gas-phase reaction RuF3 + NH3 → RuF2(NH2) + HF
functional: ωB97M(2)//PBE0-D3(BJ)
remark: not checked against measurements; a ground state's spin is unsure
reaction enthalpy at 298 K: -27.5 kJ/mol

protonolysis reaction In(CH<sub>3</sub>)<sub>3</sub>(g) + HI(g) → In(CH<sub>3</sub>)<sub>2</sub>I(g) + CH<sub>4</sub>(g)
functional: r²SCAN-D4//ωB97X-D3(BJ)
reaction enthalpy at 298 K: -191.2 kJ/mol

gas-phase reaction GeH3(iBu) → GeH2 + isobutane
functional: PBE0-D3(BJ)
remark: not checked against measurements
reaction enthalpy at 298 K: 138.7 kJ/mol
reaction entropy at 298 K and 1 bar: 142 J/(mol K)

the gas-phase reaction Al(N(CH3)2)(C2H5)2 → Al(N(CH3)2)(C2H5) + C2H5
functional: RPBE//PBE0-D3(BJ)
remark: not checked against measurements
reaction enthalpy at 298 K: 268.1 kJ/mol